Computed values

According to ωB97X-D3(BJ), the gas-phase reaction MoOCl4 + SiF(OH)(OSiH3)2 → Mo(OSiF(OSiH3)2)(OH)Cl4 (second reactant: a molecular model of a silanol beside a fluoride; surface modeled: silica) has a 298 K reaction entropy at 1 bar of -208.2 J/(mol K) and a zero-point energy difference (products minus reactants) of 5.6 kJ mol⁻¹.
According to ωB97X-D3(BJ), the gas-phase reaction HfCl4 + SiH3OSiOSiH3 → Hf(SiCl(OSiH3)2)Cl3 (second reactant: a molecular model of a twofold Si, which is a silylene; surface modeled: silica) has a 298 K reaction entropy at 1 bar of -154.4 J/(mol K) and a zero-point energy difference (products minus reactants) of 4.7 kJ mol⁻¹.
According to ωB97X-D3(BJ), the abstraction Ga(CH3)3(g) + Cl(g) → Ga(CH2)(CH3)2(g) + HCl(g) has a 298 K reaction entropy at 1 bar of 28.8 J/(mol K) and a zero-point energy difference (products minus reactants) of -15.2 kJ mol⁻¹.
According to ωB97X-D3(BJ), the gas-phase insertion ZrCl4 + SiCl2 → Zr(SiCl3)Cl3 (remark: the bond is only partly broken in the product) has a 298 K reaction entropy at 1 bar of -156.7 J/(mol K) and a zero-point energy difference (products minus reactants) of 5.1 kJ mol⁻¹.
At the ωB97X-D3(BJ) level, the ligand-exchange pathway from TaF5 + AlH3 to TaHF4 + AlH2F in the gas phase shows a 298 K reaction entropy at 1 bar of 23.8 J/(mol K) and a zero-point energy difference (products minus reactants) of 5.6 kJ mol⁻¹.
At the ωB97X-D3(BJ) level, the ligand-exchange pathway from ScBr3 + SiH2Cl2 to ScBr2Cl + SiH2BrCl in the gas phase shows a 298 K reaction entropy at 1 bar of 17.3 J/(mol K) and a zero-point energy difference (products minus reactants) of -0.4 kJ mol⁻¹.
At the ωB97X-D3(BJ) level, the ligand-exchange pathway from MoF6 + Si2H6 to MoHF5 + SiH3SiH2F in the gas phase shows a 298 K reaction entropy at 1 bar of 39.0 J/(mol K) and a zero-point energy difference (products minus reactants) of 4.8 kJ mol⁻¹.
At the ωB97X-D3(BJ) level, the gas-phase reaction WCl5 + Si(OH)(CH3)(OSiH3)2 → W(OSi(CH3)(OSiH3)2)Cl4 + HCl (second reactant: a molecular model of a silanol beside a methyl; surface modeled: a low-k organosilicate) shows a 298 K reaction entropy at 1 bar of -55.7 J/(mol K) and a zero-point energy difference (products minus reactants) of -6.5 kJ mol⁻¹.
At the ωB97X-D3(BJ) level, the gas-phase ligand exchange Ni(CH2CHCH2)Cp + AlH3 → NiH(CH2CHCH2) + AlH2Cp shows a 298 K reaction entropy at 1 bar of 41.1 J/(mol K) and a zero-point energy difference (products minus reactants) of 3.0 kJ mol⁻¹.
At the ωB97X-D3(BJ) level, the gas-phase reaction Si(CH3)3(N(CH3)2) + SiH3NHSiH3 → Si(CH3)3(N(SiH3)2) + HN(CH3)2 (second reactant: a molecular model of an imide bridge; surface modeled: silicon nitride) shows a 298 K reaction entropy at 1 bar of -20.0 J/(mol K) and a zero-point energy difference (products minus reactants) of 4.8 kJ mol⁻¹.
At the ωB97X-D3(BJ) level, the gas-phase ligand exchange Ru(EtCp)(dmpd) + Al(CH3)3 → Ru(dmpd)(CH3) + Al(EtCp)(CH3)2 (dmpd: 2,4-dimethylpentadienyl) shows a 298 K reaction entropy at 1 bar of 27.7 J/(mol K) and a zero-point energy difference (products minus reactants) of -3.3 kJ mol⁻¹.
According to ωB97X-D3(BJ), the gas-phase reaction Si(OCH3)3(CH2CH2CH3) + Si(O)(OSiH3)3 → Si(OCH2)(OCH3)2(CH2CH2CH3) + Si(OH)(OSiH3)3 (second reactant: a molecular model of a non-bridging oxygen, which is an Si-O radical; surface modeled: silica) has a 298 K reaction entropy at 1 bar of -5.2 J/(mol K) and a zero-point energy difference (products minus reactants) of -6.4 kJ mol⁻¹.